Simulation summary

crystal & space group & case & theory & remark & ΔE_sub [eV] \\
\hline
β-Ga2Se3 & #9 & nickel incorporated on the gallium sublattice (site 2 of 2), 1 in 12 & r²SCAN+rVV10 & doubtful: it includes the strain energy of another functional's geometry & 1.85 \\
LaPd4Se2 & #136 & chlorine incorporated on the selenium sublattice, 1 in 8 & PET-MAD-S 1.6 (machine-learned potential) & - & 0.66 \\
SrHfO3 & #62 & calcium incorporated on the hafnium sublattice, 1 in 8 & HSE06 & - & 8.92 \\
Al2BP2As & #119 & germanium incorporated on the phosphorus sublattice, 1 in 18 & HSE06 & doubtful: it includes the strain energy of another functional's geometry & 1.93 \\
CdSnS2 & P4/mmm & In substituting for Sn, 1 in 8 & r²SCAN+rVV10 & - & -0.34 \\
Ti3B4 & #12 & gallium incorporated on the boron sublattice (3-fold site), 1 in 20 & HSE06 & - & 3.71 \\
BaAg2GeSe4 & #23 & bismuth incorporated on the selenium sublattice, 1 in 16 & LDA & doubtful: it includes the strain energy of another functional's geometry & 1.77 \\
chalcopyrite ZnSnAs2 & #122 & indium incorporated on the zinc sublattice, 1 in 8 & AM05 & doubtful: it includes the strain energy of another functional's geometry & 0.24 \\
TaPd2 & Immm & Sn substituting for Ta, 1 in 9 & BEEF-vdW & - & 0.37 \\
Al5S8 & #216 & carbon incorporated on the sulfur sublattice (3-fold site), 1 in 32 & PET-OMAD-S (machine-learned potential) & - & 1.62 \\
YSc4AlN6 & #8 & sulfur incorporated on the nitrogen sublattice (next to 1 Al, 3 Sc and 2 Y), 1 in 12 & PET-MAD-S 1.6+D3(BJ) (machine-learned potential) & - & 1.30 \\
Si7C4Ge3 & P1 & B substituting for C (site 1 of 4), 1 in 8 & BEEF-vdW & doubtful: it includes the strain energy of another functional's geometry & -0.47 \\
ZrAu & #129 & indium incorporated on the gold sublattice, 1 in 16 & r²SCAN+SOC & doubtful: it includes the strain energy of another functional's geometry & 0.79 \\
ZnGa4GeN6 & #8 & boron incorporated on the gallium sublattice (site 1 of 2), 1 in 12 & r²SCAN+D3(BJ)-ATM & doubtful: the cell isn't fully relaxed & 0.84 \\
Sc4Rh2PdZn & #166 & titanium incorporated on the scandium sublattice (next to 1 Pd, 4 Rh and 3 Zn), 1 in 16 & r²SCAN+SOC & doubtful: it includes the strain energy of another functional's geometry & 0.62 \\
Ta2Co & #140 & gallium incorporated on the tantalum sublattice, 1 in 16 & r²SCAN & - & 0.48 \\
Sc4PtPd2Zn & #166 & tantalum incorporated on the scandium sublattice (14-fold site), 1 in 16 & GAM & doubtful: it includes the strain energy of another functional's geometry & 2.07 \\
Ga3Al5N4P4 & Pm & Ge substituting for Ga (next to 3 N and 1 P), 1 in 6 & optB88-vdW & - & 1.13 \\
CdHg2Te3 & #6 & bismuth incorporated on the cadmium sublattice (site 1 of 2), 1 in 4 & r²SCAN+SOC & doubtful: it includes the strain energy of another functional's geometry & 2.00 \\
Ba2Au4Ga3Sn & #21 & nickel incorporated on the gold sublattice (site 2 of 3), 1 in 12 & PET-OMat-S (machine-learned potential) & - & 0.64 \\
Ni5Cu3In4 & P3m1 & Pb substituting for In (next to 3 Cu, 3 In and 8 Ni), 1 in 12 & BEEF-vdW & doubtful: it includes the strain energy of another functional's geometry & 0.96 \\
Ag2GeS3 & #8 & magnesium incorporated on the silver sublattice, 1 in 12 & r²SCAN+rVV10+SOC & doubtful: it includes the strain energy of another functional's geometry & -1.91 \\
SrMg2InGe & #107 & calcium incorporated on the magnesium sublattice, 1 in 10 & HSE06 & - & 0.30 \\
Na3TeH & #194 & phosphorus incorporated on the tellurium sublattice, 1 in 6 & PBEsol+D3(BJ) & doubtful: it includes the strain energy of another functional's geometry & 2.99 \\
CaMgCu & #157 & iron incorporated on the copper sublattice (next to 3 Ca and 6 Mg), 1 in 18 & PBEsol & - & 1.36 \\
CsKPdH4 & #119 & barium incorporated on the cesium sublattice, 1 in 4 & PBEsol & - & -0.79 \\
PtSi3As2 & #1 & gallium incorporated on the silicon sublattice (site 1 of 6), 1 in 18 & r²SCAN-L & doubtful: it includes the strain energy of another functional's geometry & 0.26 \\
L10 CoPt & - & titanium incorporated on the platinum sublattice, 1 in 16 & PBEsol & doubtful & -1.41 \\
Ca2AgGa6Sn & #21 & strontium incorporated on the calcium sublattice, 1 in 6 & HSE06 & doubtful: it includes the strain energy of another functional's geometry & -0.27 \\
FeB4 & #58 & copper incorporated on the iron sublattice, 1 in 8 & r²SCAN & - & 2.74 \\
V3Mo4 & R-3 & Cr substituting for Mo (next to 2 Mo and 6 V), 1 in 16 & PBEsol & - & 0.27 \\
Ca5Ag2Cd & Fmmm & Mg substituting for Ag, 1 in 8 & HSE06 & - & 0.75 \\